First-principles data

Calculations on the Zn₀.₅₆₂₅Cd₀.₀₆₂₅Mg₀.₃₇₅S₀.₁₂₅Te₀.₈₇₅–In₀.₁₂₅Al₀.₆₈₇₅Ga₀.₁₈₇₅Sb heterointerface, pseudomorphic on GaSb(110) with HSE06+SOC (remark: this method failed a lab check: barrier for electrons) yield a conduction band offset of In₀.₁₂₅Al₀.₆₈₇₅Ga₀.₁₈₇₅Sb with respect to Zn₀.₅₆₂₅Cd₀.₀₆₂₅Mg₀.₃₇₅S₀.₁₂₅Te₀.₈₇₅ of 0.083 eV.

Calculations on ErSi on CdS(0001) with r²SCAN yield an interface energy per unit area of -1.51 J m⁻².

Calculations on an a-Lu₀.₉Si₀.₁O₁.₅₅/GaN stack with dielectric-dependent PBE0 (remark: a learned potential made the glass) yield a calculated energy gap of the insulator of 5.878 eV.

Calculations on the orthorhombic Ag₂SeO₄(001)/SiC(111)B (F4̄3m) interface with r²SCAN+rVV10 yield a work per unit area to separate the interface into two free surfaces of 4.73 J m⁻², a shortest nearest-neighbour distance across the interface of 1.46 Å and an interfacial dipole of -0.48 eV.

Calculations on the HfH₂–ZnTe(001) interface with r²SCAN yield an interface energy per unit area of 0.92 J m⁻².

With r²SCAN+rVV10 with HSE06 band edges, we obtain for monoclinic Lu₂Si₂O₇(110) grown on tetragonal GeO₂(100) a valence band offset of Lu₂Si₂O₇ with respect to GeO₂ of 0.87 eV and a conduction band offset of Lu₂Si₂O₇ with respect to GeO₂ of 3.84 eV.

Calculations on Pt3Ga on AlGaN2(0001) with r²SCAN yield an interface energy per unit area of 0.73 J m⁻².

Calculations on the Pd(111)/TaN(101̄0) (tungsten carbide structure) interface with r²SCAN+rVV10 yield an interfacial spacing d of 1.98 Å.